Calculated properties

- tantalum at the coincidence-lattice interface of ruthenium (0001) with the nitrogen-terminated (111) face of TiN, 1 solute per 1.01 nm², 16:13 surface unit cell match, twist angle 13.9°, TiN strain 0.3% and 0.3%: RPBE (remark: the same calculation in r2SCAN missed its lab check; an idealized interface, with no sites tried inside the TiN) free-surface minus interface segregation energy per solute atom (Rice-Wang, negative = embrittling), with the solute on the TiN fracture surface 0.31 eV
- a-InGaZnO4, O atom (bonded to 1 In, 1 Ga and 2 Zn; 3.90 Å from the defect) at an O vacancy (charge 0; the missing O was bonded to 2 In, 1 Ga and 1 Zn; nearest metals In at 2.0 Å, In at 2.1 Å, Ga at 2.4 Å, Zn at 2.4 Å and In at 3.2 Å): HSE06 on r²SCAN geometries (remark: such values missed their lab check; a learned potential made the glass) ¹⁷O QCC (C_Q) -1.46 MHz
- tungsten in Im-3m, #229, As substituting for W at the unstable stacking fault for 1/2[1-11] slip on (110): PBEsol on r²SCAN geometries (remark: not checked against measurements) segregation energy at the site closest to the fault plane (negative = bound) -1.126 eV
- zinc-blende BP in F-43m, interstitial N, charge +1, no free-carrier scattering: HSE06 (partly with r²SCAN force constants) + T-matrix and Boltzmann transport (remark: the same calculation in r2SCAN missed its lab check on dopants that give free carriers; from a small supercell, whose images affect the defect strongly) k_L (300 K, defect conc. 1e17 cm⁻³) 533 W m⁻¹ K⁻¹, lattice component of the thermal conductivity at 300 K with 1 × 10¹⁸ defects per cm³ 511 W m⁻¹ K⁻¹, lattice thermal conductivity κ_l (300 K, 1e19 defects/cm³) 397 W m⁻¹ K⁻¹, lattice thermal conductivity at 300 K for a defect concentration of 1 × 10²⁰ cm⁻³ 200 W m⁻¹ K⁻¹, lattice thermal conductivity at 300 K for a defect concentration of 1 × 10²¹ cm⁻³ 73.5 W m⁻¹ K⁻¹
- amorphous In-Zn oxide (In:Zn = 5:1), O atom (bonded to 3 In and 1 Zn; 3.19 Å from the defect) at interstitial H (charge -1; as a hydroxyl; nearest metals Zn at 2.1 Å, In at 2.5 Å, In at 2.5 Å, In at 2.6 Å and In at 3.2 Å): HSE06 on r²SCAN geometries (remark: such values missed their lab check; a learned potential made the glass; it may ionize in a larger cell; metals trap two of the electrons, and in HSE06 such forms are almost never as stable as charge +1) ¹⁷O QCC (C_Q) -1.91 MHz
- TiSi2(001) (Strukturbericht C54, clean surface), C atom (bonded to H, 2 C and Ru, and to Ti of the surface; C-C 1.44 Å, C-Ru 2.22 Å, C-surface Ti 2.52 Å) of intact adsorbed RuCp2, adsorbed at a surface density of 0.64 × 10¹⁴ per cm²: RPBE ΔSCF on r²SCAN+rVV10 geometries (remark: not checked against measurements; the thin slab distorts; the surface is metastable, as it has a lower form; partly dissociated, with a bond stretched by over 18%) C 1s core-level shift (CLS) referenced to C with one H, 2 C and one Ru as neighbors in the free ruthenocene molecule, with the adsorbate-free substrate's work function added -1.24 eV
- surface decomposition of Mo(CH3NCH2)* to Mo* + CH3NCH2* over Mo(111): RPBE//rev-vdW-DF2 E_a from the adsorbed reactant 0.52 eV
- wurtzite Al0.67Sc0.33N with Mg on 2.08% of the cation sites and Ti on 2.08% of the cation sites, stress-free, one quasi-random Al30Sc16TiMgN48 cell: r²SCAN+rVV10 mean net Bader charge of Al 2.49 e, mean net Bader charge of Sc 1.88 e, mean net Bader charge of Mg 1.69 e, mean net Bader charge of Ti 2.05 e, mean net Bader charge of N -2.26 e
- CH4/CoSi2(111), clean surface, Si-Co-Si trilayer termination, molecular adsorbate, areal density 0.91 nm⁻²: r²SCAN+rVV10 surface deformation energy 0.00 eV, adsorbate contribution to the deformation energy 0.00 eV, interaction energy of the strained adsorbate and surface in the distortion/interaction analysis -0.12 eV, non-local van der Waals contribution to the adsorption energy -0.09 eV, ZPE change on adsorption 0.01 eV, highest harmonic vibrational frequency of the adsorbate 3144 1/cm
- vapor-phase conversion of SnCl4 and BH3 into SnHCl3 and BH2Cl by exchange of ligands: transition-state theory with Eckart tunneling on r²SCAN-D4//ωB97X-D3(BJ) (remark: not checked against measurements; overstated, as the saddle lies below the reactants) log10 of the high-pressure-limit rate constant (cm³ molecule⁻¹ s⁻¹) at 100 °C -11.7, log10 of the high-pressure-limit rate constant (cm³ molecule⁻¹ s⁻¹) at 200 °C -11.9, log10 of the high-pressure-limit rate constant (cm³ molecule⁻¹ s⁻¹) at 300 °C -12.0, log10 of the high-pressure-limit rate constant (cm³ molecule⁻¹ s⁻¹) at 400 °C -12.0
- amorphous In-Ga-Zn oxide (In:Ga:Zn = 3:1:1), O atom (bonded to 2 In and 1 Ga at 1.83 to 2.17 Å), defect-free, quenched sample 4: r²SCAN with semicore states (remark: such values missed their lab check; a learned potential made the glass) ¹⁷O QCC (C_Q) 3.58 MHz
- EtSH adsorbed on Si0.5Ge0.5(100)-(2×1), with one H on each dimer atom, molecular adsorbate, areal density 0.82 nm⁻²: r²SCAN+rVV10 (remark: one random arrangement of the alloy) surface deformation energy 0.01 eV, adsorbate contribution to the deformation energy 0.00 eV, interaction energy of the strained adsorbate and surface in the distortion/interaction analysis -0.29 eV, non-local van der Waals contribution to the adsorption energy -0.21 eV
- diamond cubic silicon, gallium-carbon pair (Ga_Si–C_i), total magnetic moment 0 μB for q = +1 and 1 μB for q = 0, metastable configuration at q = 0: DD-r²SCAN (remark: it has rearranged away from the named sites; one vibration describes it poorly; from an extrapolated curve; such values missed their lab check) Huang–Rhys factor S for relaxation in charge state 0 from the geometry of charge state +1 37
- gas-phase negative ion formation via e⁻ + MoCl4Br → MoCl3Br + Cl⁻: r²SCAN-D4//ωB97X-D3(BJ) (remark: not checked against measurements) 0 K thermochemical threshold energy -1.49 eV
- bare TiN(100), surface Ti atom (bonded to 5 N, and to Cl of the adsorbate; 0.1 Å below the adsorbate-free surface's top heavy atom; one of 3 alike) beside reacted Si(nPr)Cl3 (split into C3H7Cl2Si (on Ti) and Cl (on Ti)), coverage 0.86 per nm²: r²SCAN on r²SCAN+rVV10 geometries (remark: other products may be lower) net Bader charge of the titanium atom in the ground state 1.87 e, final-state Bader charge of Ti, including the core-hole charge 1.49 e, range of initial-state Ti 2p3/2 core-level shifts among like atoms (max − min) 0.30 eV
- fluorinated α-Al2O3(0001), with 10.2 F per nm², ligand transfer F* + AlCl(CH3)2 → CH3* + AlFCl(CH3), which hands CH3 to a top Al atom (originally bonded to 2 O and 2 F), 1.37 nm² cell: HSE06-D3(BJ)//r²SCAN+rVV10 (remark: r2SCAN+rVV10 missed its lab check on barriers; a higher saddle may lie on the way; the starting site has a lower form) forward activation barrier starting from the adsorbed reactant 0.73 eV, saddle-point energy relative to the separated reactants -0.95 eV, E_TS − E_products(ads) 0.49 eV, effective activation energy E_a,eff (largest uphill climb from any state to a later one, desorption included) 1.37 eV
- interstitial O impurity at an asymmetric Σ27 grain boundary in fcc Rh, (1 -4 1)/(-11 -4 5), misorientation 35.4°, MLFF-screened site, rank 18 out of 146 counting from the most stable, areal solute concentration 1.09 atoms/nm²: RPBE (remark: not checked against measurements) E_seg relative to the most stable site in bulk Rh (negative if bound) -1.37 eV
- hydroxylated monoclinic ZrO2(-111) surface (4.5 bridging OH/nm²), C atom (in C6H17N2OZr; bonded to 3 H and C; one of 2 alike) of the adsorbed product of the step O-Zr(NEtMe)3* + H2O → O-Zr(NEtMe)2(OH)* + HNEtMe (earlier: Zr(NEtMe)4 binds at O-H and loses NEtMe as HNEtMe), adsorbed at a surface density of 0.75 × 10¹⁴ per cm²: HSE06 ΔSCF on r²SCAN+rVV10 geometries (remark: not checked against measurements; the product may have lower forms) core-level C 1s binding-energy shift (relative to C bonded to 3 H and C in gaseous Zr(NEtMe)4) -0.33 eV
- reaction SiH3N(CH3)2* → SiH2N(CH3)2* + H* on Si-terminated ZrSi2(021) (axes c < a < b): RPBE//rev-vdW-DF2 (remark: not checked against measurements) reaction energy with each species adsorbed separately -1.13 eV
- porous methylated silica glass (SiCOH) containing two CH3 groups per three Si (modeled by Si27C18O45H54), one He atom, at the minimum-energy site of one simulation cell, centre 2.74 Å from the closest atom of the guest-free glass, closest contact He···H = 2.78 Å: r²SCAN on r²SCAN+rVV10 geometries (remark: not checked against measurements; the glass is a bond-switching model) incorporation energy E_inc (free-gas reference, negative means bound) 0.00 eV
- Sn at the metal/ceramic-type coincidence boundary joining Cu(111) to the Si-terminated (111) face of 3C-SiC, 1 solute per 0.72 nm², 13:9 surface unit cell match, twist angle 13.9°, SiC strain -1.4% and -1.4%: PBEsol (remark: the same calculation in r2SCAN missed its lab check; an idealized interface, with no sites tried inside the SiC; the conductor would break within itself first) solute-induced change in the work of separation per solute atom in the Rice-Wang model, solute on the Cu side after fracture (negative = embrittling) -1.23 eV
- the reaction CH3N(CH2)CHCHN(CH2)CH3* → CH3N(CH2)CHCHN(CH2)CH2* + H* on Ni-terminated δ-Ni2Si(100) (axes b < a < c): rev-vdW-DF2 (remark: not checked against measurements) reaction energy with each species adsorbed separately 0.54 eV
- Si-N bond breaking by aqueous N(CH3)4⁺/OH⁻ etchant in the Si nitride model cluster SiF3-NHSiH3, microsolvated by 3 additional H2O, c(preassociated etchant) = 1 mol/L, associative path: ωB97M-V/C-PCM//B3LYP-D4 (remark: this method missed its lab check) relative free energy of the product complex (PC) at 25 °C, with the sum of the isolated reactants set to zero -111.5 kJ/mol
- an interstitial N2 molecule in amorphous Ga-Zn oxide (Ga:Zn = 1:5), at a site beside a void where it rests at charge 0 as an N2 molecule, with N bonded to no metal, and N bonded to no metal, Fermi level at the conduction band minimum, against N2 gas: r2SCAN (remark: a learned potential made the glass; not checked against measurements; without dispersion; one site in one model) energy of formation for charge state 0 0.95 eV